clean TiN(100), bis(ethylbenzene)molybdenum adsorbed on a full inhibitor layer of butylphosphonic acid (bound by BuPO3H2 → PC4H10O3* + ½ H2; 5.6 per nm²), less one molecule per cell,, 1.78 nm² cell by r2SCAN+rVV10 (remark: its electronic state is in doubt) → shortest distance from the molecule's H to an inhibitor's H 2.21 Å, height of the precursor's Mo above the undisturbed layer's top heavy atom 3.0 Å, net Bader charge of the adsorbed molecule 0.06 e
a-Al₂O₃ with a surface OH coverage of 7.2 per nm², Mo(C6H6)2 adsorbed on a full inhibitor layer of aniline (bound by aniline + OH* → C6H6N* + H2O; 4.5 per nm²), less one molecule per cell,, 1.11 nm² cell by r2SCAN+rVV10 (remark: one patch of a glass that a learned potential made; the slab has a lower form) → shortest distance from the molecule's H to an inhibitor's H 2.37 Å, height of the precursor's Mo above the undisturbed layer's top heavy atom 2.4 Å, net Bader charge of the adsorbed molecule 0.00 e
Ru(0001) (clean surface), dicarbonyl(cyclopentadienyl)cobalt adsorbed on a full inhibitor layer of bis(dimethylamino)dimethylsilane (bound by SiMe2(NMe2)2 → SiC6H17N2* + ½ H2; 1.9 per nm²), 1.57 nm² cell by r2SCAN+rVV10 (remark: it binds more strongly between the inhibitors) → shortest distance from the molecule's H to an inhibitor's H 2.29 Å, height of the precursor's Co above the undisturbed layer's top heavy atom 1.3 Å, net Bader charge of the adsorbed molecule -0.02 e
Cu(111) (clean surface), bis(cyclopentadienyl)cobalt adsorbed on a full inhibitor layer of aniline (bound by aniline → C6H6N* + ½ H2; 5.4 per nm²), 1.48 nm² cell by r2SCAN+rVV10 → shortest distance from the molecule's H to an inhibitor's H 2.20 Å, height of the precursor's Co above the undisturbed layer's top heavy atom 3.7 Å, net Bader charge of the adsorbed molecule 0.27 e